Calculations on intermetallic Hf3TaFe8 (P3m1, trigonal) with SCAN (remark: doubtful: it includes the strain energy of another functional's geometry) yield a ΔHf of -0.24 eV per atom.
With DFT (PBEsol), we obtain for VWO4 (vanadium tungsten oxide) (Cmmm, orthorhombic) (at 5 GPa) a N(E) within ~0.2 eV of EF of 0.553 states/eV per atom, a degree of spin polarisation around EF of 12.58 % and a largest local magnetic moment (spin contribution) of 1.194 μB.
Calculations on ZrHfO4 (zirconium hafnium oxide) (P2_12_12, orthorhombic) with MS2 yield a conduction-band effective mass of 1.38 m_e.
With DFT (PBE), we obtain for intermetallic Mg2TlCd (F-43m, cubic) an average volume per atom of 24.5 Å3/atom.